DFT results

At the r²SCAN on HSE06 geometries level, the complex formed by an O monovacancy and substitutional Ti on the Hf site in HfO2 (hafnium oxide) (Pca2_1) (charge -2, spin 1, on the O site with 4 Hf at a mean 2.18 Å, about C1 symmetry, nucleus: O with 3 Hf at 2.03 to 2.13 Å, 3.18 Å from the atom with the most spin) (remark: the electron may be partly the host's own; in a test radical the isotropic part was over 25% off the all-electron value) shows a Fermi contact hyperfine coupling a_iso of ¹⁷O of -4.64 MHz and an anisotropic ¹⁷O hyperfine coupling constant b (A∥ = a + 2b) of -1.14 MHz.
According to DD-PBE0 on HSE06 geometries, B on Si's site next to S on O's site in alpha-quartz SiO2 (P3221) (charge 0, spin 1/2, about C1 symmetry, nucleus: O with 1 B at 1.37 Å and 1 Si at 1.60 Å, 2.96 Å from the atom with the most spin) has a Fermi contact hyperfine coupling a_iso of ¹⁷O of -4.58 MHz, an anisotropic ¹⁷O hyperfine coupling constant b (A∥ = a + 2b) of -3.26 MHz, an eQV_zz/h at the ¹⁷O nucleus of -6.55 MHz and a Voronoi atomic spin population ρ of 0.020 electrons.
At the DD-PBE0 on HSE06 geometries level, the complex formed by substitutional Mg on the Al site and substitutional Mg on the Al site in α-Al2O3 (R-3c) (charge -1, spin 1/2, about C1 symmetry, nucleus: O with 2 Al at 1.83 to 1.95 Å and 2 Mg at 2.02 to 2.29 Å, with the most spin) shows a Fermi contact hyperfine coupling a_iso of ¹⁷O of -49.5 MHz, an anisotropic ¹⁷O hyperfine coupling constant b (A∥ = a + 2b) of -122 MHz, an eQV_zz/h at the ¹⁷O nucleus of -14.4 MHz and a Voronoi atomic spin population ρ of 0.795 electrons.
According to HSE06 hybrid DFT, the complex formed by substitutional Na on the Mg site and substitutional N on the O site in MgO (magnesium oxide) (charge 0, spin 1, about C2v symmetry, nucleus: O with 6 Mg at 2.09 to 2.13 Å, 2.92 Å from the atom with the most spin, mean of 4 alike) has a Fermi contact hyperfine coupling a_iso of ¹⁷O of -2.68 MHz, an anisotropic ¹⁷O hyperfine coupling constant b (A∥ = a + 2b) of -3.25 MHz, an eQV_zz/h at the ¹⁷O nucleus of 0.54 MHz, a nuclear quadrupole coupling asymmetry η of 0.84, a Voronoi atomic spin population ρ of 0.033 electrons and a s-projected spin magnetization within the atom's PAW sphere of 0.001 electrons.
According to HSE06 hybrid DFT, Al on Zr's site next to Ti on Hf's site in HfZrO4 (Pc) (polar orthorhombic phase, Hf and Zr in alternate (001) planes, charge 0, spin 1/2, about C1 symmetry, nucleus: O with 1 Ti at 1.96 Å and 2 Zr at 2.03 to 2.28 Å, 2.7 Å from the atom with the most spin) (remark: a lower, rearranged state exists) has a Fermi contact hyperfine coupling a_iso of ¹⁷O of -7.55 MHz, an anisotropic ¹⁷O hyperfine coupling constant b (A∥ = a + 2b) of -7.40 MHz, an eQV_zz/h at the ¹⁷O nucleus of 2.03 MHz, a nuclear quadrupole coupling asymmetry η of 0.59, a Voronoi atomic spin population ρ of 0.041 electrons and a s-projected spin magnetization within the atom's PAW sphere of 0.001 electrons.
At the HSE06 hybrid DFT level, substitutional Pd on the Ga site in beta-Ga2O3 (charge 0, spin 1/2, on the Ga site with 6 O at a mean 2.00 Å, about C1 symmetry, nucleus: O with 2 Ga at 1.81 to 1.89 Å and 1 Pd at 2.17 Å, 2.17 Å from the atom with the most spin) shows a Fermi contact hyperfine coupling a_iso of ¹⁷O of -90.5 MHz, an anisotropic ¹⁷O hyperfine coupling constant b (A∥ = a + 2b) of -26.3 MHz, an eQV_zz/h at the ¹⁷O nucleus of 5.02 MHz, a nuclear quadrupole coupling asymmetry η of 0.50, a Voronoi atomic spin population ρ of 0.157 electrons and a s-projected spin magnetization within the atom's PAW sphere of 0.011 electrons.
At the r²SCAN on HSE06 geometries level, substitutional Mn on the Hf site in hafnon (HfSiO4) (charge 0, spin 3/2, about C2v symmetry, nucleus: O with 1 Si at 1.64 Å, 1 Mn at 1.91 Å and 1 Hf at 2.19 Å, 1.91 Å from the atom with the most spin, mean of 2 alike) (remark: in a test radical the isotropic part was over 25% off the all-electron value) shows a Fermi contact hyperfine coupling a_iso of ¹⁷O of 0.67 MHz and an anisotropic ¹⁷O hyperfine coupling constant b (A∥ = a + 2b) of 3.79 MHz.
According to HSE06 hybrid DFT, the complex formed by substitutional N on the O site and substitutional Al on the Zr site in monoclinic ZrO2 (P2_1/c) (charge +1, spin 1/2, on the O site with 3 Zr at a mean 2.09 Å, about C1 symmetry, nucleus: O with 1 N at 1.39 Å and 3 Zr at 2.16 to 2.37 Å, 1.39 Å from the atom with the most spin) (remark: this charge is never the stable one) has a Fermi contact hyperfine coupling a_iso of ¹⁷O of -13.3 MHz, an anisotropic ¹⁷O hyperfine coupling constant b (A∥ = a + 2b) of -24.8 MHz, an eQV_zz/h at the ¹⁷O nucleus of -10.7 MHz, a nuclear quadrupole coupling asymmetry η of 0.42, a Voronoi atomic spin population ρ of 0.132 electrons and a s-projected spin magnetization within the atom's PAW sphere of 0.002 electrons.